Calculated properties

PBEsol on r²SCAN+rVV10 geometries run on short-circuited W(110)/HfO2(001)/W(110) capacitor with a polar Pca2_1 film, 8 cation planes thick, bcc W strained to fit the film, abrupt single-domain model, polarization counted from cubic fluorite, with 1/2 N added for each outermost cation at its top interface (remark: not checked against measurements) finished: ferroelectric modulation of the two-interface mean electron barrier (P↑ minus P↓) = -0.23 eV, net energy change on reversing the polarization from down to up = 0.04 J/m2
LDA on r²SCAN+rVV10 geometries run on short-circuited Pt(111)/wurtzite Al0.67Sc0.33N(0001)/Pt(111) capacitor, 8 cation planes thick, ordered alloy with zigzag chains of the rarer cation, fcc Pt strained to fit the film, abrupt single-domain model, with W in place of the metal of the electrode's first plane at its top interface (remark: not checked against measurements; an electrode reconstructed) finished: ferroelectric modulation of the two-interface mean electron barrier (P↑ minus P↓) = 0.15 eV, net energy change on reversing the polarization from down to up = 2.24 J/m2